Calculated properties

Formula  Case  Functional  Remark  C_Q (e²qQ/h) of ¹⁷O [MHz]  Electric field gradient asymmetry parameter
a-InGaZnO4 cooled at a rate of 3 × 10¹² K/s  O atom (of a hydroxyl; neighbours Ga at 1.92 Å (which has 5 O), In at 2.18 Å (5 O); H at 0.971 Å; 0.97 Å from the defect) at interstitial H (charge -1; as a hydroxyl; nearest metals Ga at 2.4 Å, In at 2.7 Å, Ga at 2.7 Å, In at 2.9 Å and Ga at 3.2 Å)  HSE06 on r2SCAN geometries  such values missed their lab check; a learned potential made the glass; it may ionize in a larger cell; metals trap two of the electrons, and in HSE06 such forms are almost never as stable as charge +1; the sign means little, as η is near 1  7.03  0.80